Computed values

Compound	Symmetry	System	Method	Remark	Mean density of states in a window of roughly ±0.4 eV centred on E$_{F}$ [states/eV per atom]
V7Cr6	R-3m	+4.5% biaxial strain in the (0001) plane	OFR2	doubtful: the average over energy may be far from the value at the Fermi level itself, and can even change the other way	1.024